Calculated properties

DFT (r2SCAN) gives tetragonal TaSbO5 (space group P4/n) a ΔEf of -2.14 eV/atom. DFT (PBEsol) predicts that monoclinic AlGa2In2As2P3 (space group Cm) has a ΔEf of -0.32 eV/atom. SCAN+rVV10 predicts that rhombohedral Al5In2As4Sb3 (space group R3m) (remark: doubtful: it includes the strain energy of another functional's geometry) has a ΔEf of -0.31 eV/atom. DFT-LDA gives MoRu3Si2 (space group P4/mmm) a ΔEf of -0.48 eV/atom. MS0 predicts that rhombohedral PbSnTl2Br6 (space group R3) (remark: doubtful: it includes the strain energy of another functional's geometry) has a ΔEf of -0.90 eV/atom. SevenNet-l3i5 (machine-learned potential) predicts that cubic SbAlO3 (space group Pm-3m) has a ΔEf of -1.84 eV/atom. SG4 gives orthorhombic AlZn2Pt (space group Pmmn) a ΔEf of -0.48 eV/atom. DFT (PBEsol) gives orthorhombic ZnAgSr2 (space group Amm2) a ΔEf of -0.23 eV/atom. WC predicts that LiAu2Sn (space group Fm-3m) has a ΔEf of -0.41 eV/atom. DFT (PBEsol) predicts that Pt3Cd (space group Pm-3m) has a ΔEf of -0.18 eV/atom. r2SCAN+SOC gives cubic Rh7Ir (space group Fm-3m) a ΔEf of -0.01 eV/atom. SevenNet-0 (machine-learned potential) predicts that tetragonal TiFe4Si3 (space group P4/mmm) has a ΔEf of -0.63 eV/atom. DFT (r2SCAN) gives hexagonal Sc2CsRbTe4 (space group P-6m2) a ΔEf of -1.48 eV/atom. DFT (PBEsol) gives tetragonal PbMnAg2S4 (space group I-42m) a ΔEf of -0.27 eV/atom. DFT (r2SCAN) predicts that CsCdZn3As3 (space group Pmm2) has a ΔEf of -0.37 eV/atom. DFT (r2SCAN) predicts that trigonal HgCd2Zn3Te6 (space group P3m1) has a ΔEf of -0.48 eV/atom.